DFT results

crystal & case & functional & remark & electric quadrupole coupling constant C_Q of the O-17 nucleus [MHz] \\
\hline
a-InGaZnO$_{4}$ model prepared by cooling at 3 K/ps & O atom (bonded to 3 In and 1 Ga at 1.90 to 2.27 Å), pristine, quenched model 3 & r2SCAN with semicore states & such values missed their lab check; a learned potential made the glass & -2.87 \\